formula  symmetry  functional  result
CaYCuAs2  P63mc  DFT (r2SCAN)  interband onset 1.28 eV; sunlight absorbed by an opaque piece 58 %; daylight through a 10 nm film 21 %; width of hyperbolic range 0.00 eV; mean interband ε2 from 800 to 2500 nm 0.63
KTlTe5  Cm  r2SCAN+rVV10  interband onset 0.49 eV; sunlight absorbed by an opaque piece 52 %; daylight through a 10 nm film 22 %; width of hyperbolic range 0.00 eV; mean interband ε2 from 800 to 2500 nm 13
Na3PTe4  I-43m  r2SCAN+rVV10  interband onset 1.77 eV; sunlight absorbed by an opaque piece 73 %; daylight through a 10 nm film 57 %; mean interband ε2 from 800 to 2500 nm 0.27
Na2Cu2SnS4  C2/m  DFT (r2SCAN)  interband onset 0.57 eV; sunlight absorbed by an opaque piece 73 %; daylight through a 10 nm film 70 %; width of hyperbolic range 0.00 eV; mean interband ε2 from 800 to 2500 nm 3.1
AgCuSb2Se4  C2  r2SCAN+rVV10  interband onset 0.51 eV; sunlight absorbed by an opaque piece 56 %; daylight through a 10 nm film 24 %; width of hyperbolic range 0.00 eV; mean interband ε2 from 800 to 2500 nm 4.8
TlGaSnSe3  Cmcm  r2SCAN+rVV10  interband onset 0.53 eV; sunlight absorbed by an opaque piece 63 %; daylight through a 10 nm film 37 %; width of hyperbolic range 0.00 eV; mean interband ε2 from 800 to 2500 nm 4.2
BiInS2  P2_1/m  r2SCAN+rVV10  interband onset 0.90 eV; sunlight absorbed by an opaque piece 66 %; daylight through a 10 nm film 43 %; width of hyperbolic range 0.00 eV; mean interband ε2 from 800 to 2500 nm 1.6
AgPaS3  Pmc2_1  DFT (r2SCAN)  interband onset 0.43 eV; sunlight absorbed by an opaque piece 61 %; daylight through a 10 nm film 39 %; width of hyperbolic range 0.00 eV; mean interband ε2 from 800 to 2500 nm 8.6
Ag6GeO4(SeO4)  I4_1/amd  DFT (r2SCAN)  interband onset 1.24 eV; sunlight absorbed by an opaque piece 81 %; daylight through a 10 nm film 77 %; width of hyperbolic range 0.00 eV; mean interband ε2 from 800 to 2500 nm 0.60
ScPSe  Pnma  DFT (r2SCAN)  interband onset 0.38 eV; sunlight absorbed by an opaque piece 57 %; daylight through a 10 nm film 28 %; width of hyperbolic range 0.00 eV; mean interband ε2 from 800 to 2500 nm 7.0
ZrTeSe  C2/m  r2SCAN+rVV10  interband onset 0.65 eV; plasmonic quality −ε1/ε2 at 633 nm 0.06; sunlight absorbed by an opaque piece 58 %; daylight through a 10 nm film 47 %; width of hyperbolic range 0.00 eV; mean interband ε2 from 800 to 2500 nm 8.8
RaNiH4  Cmcm  DFT (r2SCAN)  interband onset 0.42 eV; sunlight absorbed by an opaque piece 74 %; daylight through a 10 nm film 53 %; width of hyperbolic range 0.00 eV; mean interband ε2 from 800 to 2500 nm 2.6